Calculated properties

| formula | case | functional | remark | ¹⁷O quadrupole coupling constant (C_Q) [MHz] |
|---|---|---|---|---|
| amorphous InGaZnO4 of low density (4.75 g/cm³) | O atom (bonded to 1 In, 1 Ga and 1 Zn; 2.90 Å from the defect) at an O vacancy holding one H (charge +1; as H on metal; the missing O was bonded to 2 In and 1 Ga; nearest metals Ga at 1.7 Å, In at 2.1 Å, Zn at 3.3 Å, In at 3.4 Å and In at 3.6 Å) | LAK on r²SCAN geometries | such values missed their lab check; a learned potential made the glass; includes a lasting rearrangement of the glass | 4.91 |
| amorphous In-Ga-Zn-O (In:Ga:Zn = 1:2:1) | O atom (bonded to 1 In, 1 Ga and 1 Zn; 2.76 Å from the defect) at an O vacancy (charge 0; the missing O was bonded to 3 In; nearest metals In at 1.8 Å, In at 2.0 Å, In at 2.6 Å, Ga at 3.4 Å and Ga at 4.0 Å) | LAK on r²SCAN geometries | such values missed their lab check; a learned potential made the glass; includes a lasting rearrangement of the glass | 5.70 |